DFT results

crystal  system  theory  remark  result
amorphous gallium zinc oxide with an atomic Ga:Zn ratio of 5:1  O atom (bonded to 3 Ga; 2.94 Å from the defect) at an O vacancy with two H 2.7 and 4.2 Å away (charge +2; as one H on metal and a hydroxyl; the missing O was bonded to 3 Ga; the metals nearest to the vacant site are Ga at 2.0 Å, Ga at 2.1 Å, Ga at 2.4 Å, Ga at 2.8 Å and Ga at 3.4 Å)  LAK on r2SCAN geometries  such values missed their lab check; a learned potential made the glass  ¹⁷O NMR quadrupolar coupling parameter C_Q 5.08 MHz
amorphous indium zinc oxide with an atomic In:Zn ratio of 1:2  O atom (of a hydroxyl; neighbours Zn at 2.07 Å (which has 5 O), Zn at 2.13 Å (4 O), In at 2.36 Å (6 O); H at 0.968 Å; 0.97 Å from the defect) at interstitial H (charge +1; as a hydroxyl; nearest metals Zn at 2.5 Å, Zn at 2.5 Å, Zn at 2.7 Å, Zn at 2.7 Å and In at 2.8 Å)  LAK on r2SCAN geometries  such values missed their lab check; a learned potential made the glass  ¹⁷O NMR quadrupolar coupling parameter C_Q -6.16 MHz; quadrupolar asymmetry parameter η_Q 0.38
amorphous Ga-Zn oxide (Ga:Zn = 1:5)  O atom (bonded to 4 Zn; 3.00 Å from the defect) at an O vacancy holding two H (charge 0; as two H on metals; the missing O was bonded to 4 Zn; nearest metals Zn at 1.6 Å, Zn at 2.1 Å, Zn at 2.1 Å, Zn at 2.7 Å and Zn at 3.5 Å)  LAK on r2SCAN geometries  such values missed their lab check; a learned potential made the glass; includes a lasting rearrangement of the glass  ¹⁷O NMR quadrupolar coupling parameter C_Q -2.33 MHz
amorphous In2O3  O atom (bonded to 4 In; 3.64 Å from the defect) at an O vacancy (charge +2; the missing O was bonded to 3 In; nearest metals In at 2.3 Å, In at 2.4 Å, In at 3.3 Å, In at 3.4 Å and In at 4.0 Å)  HSE06 on r2SCAN geometries  such values missed their lab check; a learned potential made the glass; includes a lasting rearrangement of the glass  ¹⁷O NMR quadrupolar coupling parameter C_Q -2.12 MHz